Calculated properties

Within PBE0, FeGe5N6O3 (P1, No. 1) (close pair) (remark: doubtful) is found to have a calculated largest spacing between adjacent energy levels near the Fermi level of 1.860 eV.

Within HISS, Bi incorporated on the Te sublattice (BiTe) (site 2 of 2) in CaAl2Te4 (Cccm, No. 66) (1 in 16) is found to have a calculated highest occupied to lowest unoccupied eigenvalue gap of 0.960 eV, a M_tot per cell of 1 Bohr magnetons and a largest local magnetic moment (spin contribution) of 0.310 Bohr magnetons.

Within PET-OMAD-S (machine-learned potential), Au incorporated on the Al sublattice (AuAl) in MgAl2O4 (I41/amd, No. 141) (1 in 8) is found to have a substitution energy of 9.1 eV.

A neutral Ni vacancy in Co4PtNi4 (I4/mmm) (27-atom cell) was studied in DFT (PBEsol), where its D(E) averaged from about 0.4 eV below to about 0.4 eV above EF equals 1.123 states/eV per atom, its spin polarization ratio near the Fermi energy equals -55.04 %, its M_tot per cell equals 28.2 Bohr magnetons and its largest local magnetic moment (spin contribution) equals 1.786 Bohr magnetons.

A (110) film of LaY3In2 (about 9 Å thick ({10-10} on the underlying hexagonal axes), with Al for the outermost In) was studied in DFT (PBEsol), where its average nearest-neighbor distance ⟨dNN⟩ equals 3.018 angstrom, its distance between the outermost atomic planes equals 7.567 angstrom and its shortest interatomic distance between a substituted site and the remainder of the film equals 2.867 angstrom.

The (10-11) surface plane of La4Ga2Al (R-3m, No. 166) (13.3 Å film) was studied in SOGGA, where its work function φ equals 2.7 eV.

LaYbSe3 (Cmcm) was studied in r2SCAN meta-GGA (remark: doubtful: two programs disagree under PBEsol; 4f levels left out), where its calculated energy gap equals 0.8 eV.

The (100) surface plane of Mg2MnSe3 (Imm2, No. 44) (8.4 Å film) was studied in HSE06 hybrid DFT (remark: not the ground state), where its conduction band minimum below the vacuum level equals 3.2 eV.